Calculated properties

1. Hacac* on Ir(100), Hacac: acetylacetone (enol): r²SCAN+rVV10//rev-vdW-DF2 (remark: the same calculation in rev-vdW-DF2 missed its lab check) chemisorption or physisorption energy (negative if bound) -2.75 eV, formation energy taking CH₄(g), H₂O(g) and H₂(g) as reference states 3.28 eV
2. amorphous 4:1:1 indium-gallium-zinc oxide, In atom (neighbours O at 2.08, 2.08, 2.12, 2.13 and 2.34 Å; nearest metal In at 2.94 Å; 2.32 Å from the defect) at an O vacancy (charge +2; the missing O was bonded to 3 In; nearest metals In at 2.3 Å, In at 2.4 Å, In at 2.8 Å, In at 3.6 Å and In at 3.6 Å): r²SCAN (remark: such values missed their lab check, which had only other elements; a learned potential made the glass; includes a lasting rearrangement of the glass) quadrupole coupling constant C_Q of ¹¹⁵In 277 MHz, quadrupole asymmetry parameter η 0.06
3. reaction Al(acac)Cl* → AlCl* + acac* on Al/Cu-terminated η2-CuAl(001) (axes b < c < a), acac: acetylacetonate: rev-vdW-DF2 (remark: this method missed its lab check) activation barrier relative to the adsorbed reactant 1.73 eV
4. second intermediate in the aqueous cleavage of the Ge-Ge bond of GeH(OH)2-GeH3 (a cluster model of germanium) by NH2O⁻, 3 further explicit waters, etchant at 1 mol/L, associative path; at this point: with the bond broken and a new group on the center: B3LYP-D4/C-PCM Ge–Ge distance to the leaving group 4.429 Å
5. a regular Si-Si bond with added 2 H near the interface of SiO2 on Si0.75Ge0.25(001) strained to Si, 1.5 Å into the Si0.75Ge0.25 from interface 1: HISS (remark: one site in one model; one charge is only metastable; includes a wider rearrangement of the stack; its depth differs with its charge; the same calculation in HSE06 missed its lab check) +1/0 trap level above the Si₀.₇₅Ge₀.₂₅ valence band edge -0.11 eV
6. transition state of the gas-phase silylation Ir(acac)(cod) + SiHCl3 → Ir(SiCl3)(cod) + Hacac, singlet path, step 1 of 2; Hacac: acetylacetone (enol), acac: acetylacetonate, cod: 1,5-cyclooctadiene: ωB97X-D3(BJ) length of the Ir–O bond that is cleaved in the reaction 2.05 Å, Mayer bond index of the Ir-O bond that the reaction cleaves 0.83, length of the H–Si bond that is cleaved in the reaction 1.49 Å, Mayer bond index of the H-Si bond that the reaction cleaves 0.80, iridium–silicon distance for the bond that the reaction forms 2.95 Å, iridium-silicon bond order from Mayer analysis for the bond that the reaction forms 0.18
7. Be and Zr co-doped wurtzite GaN (25% and 25% of cation sites, respectively), 0 GPa, Ga₂₄Be₁₂Zr₁₂N₄₈ quasirandom supercell, single configuration: r²SCAN+rVV10 (remark: not checked against measurements) a 3.232 Å, cell parameter c 5.006 Å
8. normal Ge-Ge bond close to the Ge(001)/GeO₂ interface in model 2, 0.3 Å into the Ge from interface 1, at a site bonded to 3 Ge + 1 O: TASK (remark: one site in one model; shallow levels aren't counted) thermodynamically stable charge state across the entire band gap of Ge 0.00 e